Simulation summary

RPBE gives Zn solute at the bcc Mo Σ3 (110) twist boundary (1.19 at/nm² of solute) (remark: the same calculation in r2SCAN missed its lab check) a segregation energy at the most stable site, relative to the most stable site in bulk Mo (negative = bound) of -0.12 eV.